First-principles data

Crystal  Symmetry  Theory  net spin moment [Bohr magnetons per atom]
Ta₆OsSi₂ (tantalum osmium silicide)  I4/mcm  DFT-PBE  0.0
Tl₂HgI₄ (thallium mercury iodide)  Pnma  r2SCAN+rVV10  0.0
AuNbI₆ (gold niobium iodide)  C2/m  r2SCAN+rVV10  0.0
LaBC2N2  R-3m  DFT-r2SCAN  0.0
MgNbF₇ (magnesium niobium fluoride)  Imma  DFT-r2SCAN  0.0
CrO(OH)  Pmn21  DFT-r2SCAN  0.0
Hf₃Nb₂Ga₃B (hafnium niobium gallium boride)  P6₃/mcm  DFT-r2SCAN  0.0
RbAuS₃ (rubidium gold sulfide)  C2/c  r2SCAN+rVV10  0.0
C₂MnNiO₆  R-3  r2SCAN+U  0.3
Rb₄K₂Fe₂O₅ (rubidium potassium iron oxide)  C2/m  DFT-r2SCAN  0.0
RbNaZrF₆ (rubidium sodium zirconium fluoride)  P4/nmm  DFT-r2SCAN  0.0
cesium tin iodide  Pnma  DFT-r2SCAN  0.0